Calculated properties

Compound & Symmetry & Functional & Result \\
\hline
ZnGa3 & Cmmm & r2SCAN & C44 6.8 GPa; C55 10.3 GPa; C66 5.3 GPa \\
Fe3O4F2 & C2/m, #12 & r²SCAN+U & C11 252 GPa; C12 73.6 GPa; C13 120 GPa; C22 406 GPa; C23 81.4 GPa; C33 276 GPa \\